DFT-PBEsol run on RaBe2P2 (I4/mmm), (100) surface, 7.5 Å film finished: ionization potential = 4.06 eV
rev-vdW-DF2 run on Sb4Se3Te3 (Cm), freestanding sheet, 1L (remark: doubtful) finished: ionization potential = 5.36 eV
HSE06+D3 run on Pt4S3Se5 (Cm), sheet, 2 layers (remark: doubtful) finished: ionization potential = 5.27 eV
DFT-PBEsol run on Cd5STe4 (Imm2), (100) surface, 4.5 Å thick finished: ionization potential = 5.50 eV